First-principles data

With ωB97M-V/SMD//B3LYP-D4 with no outer waters, we obtain for [Ru(C2H2N3)(H2O)5]⁺(aq) (octahedral, singlet, ligand bound by 1 ring N; ligand, in any protonation state: 1,2,4-triazole) a Wiberg bond order of the Ru–N(ring) bond of 0.49, a min. Ru–O(aqua) Wiberg bond order (WBO) of 0.22 and a maximum Ru–OH₂ Wiberg bond index of 0.30.
Calculations on [Ru(CH2N5)(H2O)5]⁺(aq) (octahedral, singlet, ligand bound by 1 ring N; ligand, in any protonation state: 5-aminotetrazolate) with ωB97M-V/SMD//B3LYP-D4 with no outer waters yield a Wiberg bond order of the Ru–N(ring) bond of 0.51, a min. Ru–O(aqua) Wiberg bond order (WBO) of 0.22 and a maximum Ru–OH₂ Wiberg bond index of 0.29.
With ωB97M-V/SMD//B3LYP-D4 with no outer waters, we obtain for aqueous-phase [Ru(C2H3N3)(OH)(H2O)4]2+ (octahedral, doublet, ligand bound by 1 ring N, protonated at ring N; ligand, in any protonation state: 1,2,4-triazole) a Wiberg bond order of the Ru–N(ring) bond of 0.47, a WBO(Ru–OH) of 0.80, a min. Ru–O(aqua) Wiberg bond order (WBO) of 0.26 and a maximum Ru–OH₂ Wiberg bond index of 0.37.